Formula & Symmetry & Case & Theory & Remark & Specific surface energy [J/m²] \\
\hline
As1 Au2 Ba2 Sn1(11$\bar{2}$0) & P$\bar{6}$m2 & slab thickness = 9.2 Å & r²SCAN & - & 0.68 \\
Mg3 Pd1 Pt1(010) & Cmcm & slab thickness = 15.9 Å & GGA-PBEsol & - & 0.67 \\
As1 H1 Sr1(110) & P2$_{1}$/m & slab thickness = 9.5 Å & BEEF-vdW & doubtful: it includes the strain energy of another functional's geometry & 0.36 \\
Au1 Co1 Sn4(101) & P4/mmm & slab thickness = 14.8 Å & HSE & doubtful: it includes the strain energy of another functional's geometry & 0.51 \\
Rh1 Ta1(100) & Pmma & slab thickness = 20.4 Å & r²SCAN & - & 2.37 \\
In3 Ti1(100) & I4/mmm & slab thickness = 6.2 Å & DFT-LDA & doubtful: it includes the strain energy of another functional's geometry & 1.24 \\
Cu1 La1 Mg1 Zn1(110) & F$\bar{4}$3m & slab thickness = 12.2 Å & HISS & doubtful: it includes the strain energy of another functional's geometry & 0.98 \\
sodium hydrogen sulfide (NaHS) & R3m & (11$\bar{2}$0) surface, slab thickness = 11.1 Å & r2SCAN+D4 & - & 0.35 \\
Rh1 Sn4(101) & P4/nbm & slab thickness = 8.5 Å & HSE12 & doubtful: it includes the strain energy of another functional's geometry & 0.70 \\
Co2 Fe2 Ni1 Pt1(10$\bar{1}$0) & P$\bar{3}$m1 & slab thickness = 10.5 Å & MACE-MPA-0 (machine-learned potential) & - & 2.12 \\
Sc2Hf2Zr & R-3m & (10-11) surface, 8.2 Å film & HSE & doubtful: it includes the strain energy of another functional's geometry & 1.63 \\
corundum-type V2O3 & R-3c & (11-20) surface, 9.5 Å film & HSE & doubtful: it includes the strain energy of another functional's geometry & 1.60 \\
Ga1 N2 Y1(11$\bar{2}$0) & P3m1 & slab thickness = 3.5 Å & rVV10 & doubtful: it includes the strain energy of another functional's geometry & 1.08 \\
Ba1 Cu2 Sb2(100) & P4/nmm & slab thickness = 6.9 Å & r²SCAN & - & 0.62 \\
Cl6 Cs2 Cu1 Mn1(100) & I4/mmm & slab thickness = 14.4 Å & r2SCAN+rVV10 & doubtful: it includes the strain energy of another functional's geometry & 0.29 \\
Au3 Lu1(100) & Pmmn & slab thickness = 4.9 Å & r²SCAN & - & 0.94 \\
Fe1 Zn2(001) & I4$_{1}$/amd & slab thickness = 16.3 Å & r²SCAN & - & 1.90 \\
Au2 Cu1 Sr1(10$\bar{1}$0) & R$\bar{3}$m & slab thickness = 10.2 Å & PET-OMat-S (machine-learned potential) & - & 0.79 \\
Tl2TeCl2Br4 & C2/m & (001) surface, 12.1 Å film & PET-MAD-S 1.6 (machine-learned potential) & - & 0.07 \\
Mo2 Nb6 Ta1(100) & C2/m & slab thickness = 4.9 Å & SevenNet-0 (machine-learned potential) & - & 2.75 \\
Co1 Cu2 Ni3(100) & Pmn2$_{1}$ & slab thickness = 4.9 Å & EAM (force field) & - & 1.94 \\
Ag4 Sc1(110) & I4/m & slab thickness = 9.2 Å & r2SCAN+SOC & doubtful: it includes the strain energy of another functional's geometry & 1.32 \\
Rh2O3 & Pbcn & (100) surface, 10.8 Å film & r²SCAN & - & 1.57 \\
Ag1 Cu1 In2 Ni2(11$\bar{2}$0) & P3m1 & slab thickness = 6.5 Å & r²SCAN & - & 1.01 \\